[r2SCAN+rVV10] bare Al(100) following oxygen adsorption, 12.6 × 10¹⁴ cm⁻² O added, reaction O(g) → O(surface), simulation cell with a 1.27 nm² cross-section parallel to the surface (remark: this method missed its lab check; a rebuilt layer, which a real surface needn't reach): avg. reaction energy, zero to current coverage = -7.91 eV